Computed values

Within r2SCAN on r2SCAN+rVV10 geometries, a surface Cu atom (bonded to 9 Cu, and to Hf of the adsorbate; 0.1 Å below the adsorbate-free surface's top heavy atom; one of 2 alike) beside intact adsorbed Hf(OMe)4 on clean Cu(111) (coverage 1.14 per nm²) is found to have a ground-state q_Bader(Cu) of -0.10 e, a Bader charge on core-ionised Cu, counting the hole's positive charge of 0.36 e and a full span of initial-state Cu 2p3/2 XPS shifts within the set of like atoms (highest − lowest) of 0.30 eV.